Calculated properties

* Ge3AsP2 (space group C2/m): r2SCAN meta-GGA volume 23.6 Å³ per atom
* (11-20)-oriented Mg3In2S6 surface (space group R3, No. 146): r2SCAN+rVV10 surface energy 0.64 J/m²
* HfTi2N4 (space group Pnma, No. 62): r2SCAN meta-GGA volume 10.2 Å³ per atom
* Nb2GaC MAX phase (space group P63/mmc): r2SCAN, from the Fermi surface mean plasma frequency 4.52 eV
* Cu4Zn3Ga (space group P4/mmm, No. 123): r2SCAN meta-GGA volume 12.6 Å³ per atom
* TiTaN (space group P4/nmm): DFT (PBEsol) net magnetic moment 0.00 μB per atom
* (0001)-oriented SnTaS2 surface (space group P63/mmc, No. 194): r2SCAN meta-GGA surface energy 0.40 J/m²
* VW7 (space group R-3m, No. 166): r2SCAN meta-GGA calculated band gap 0.00 eV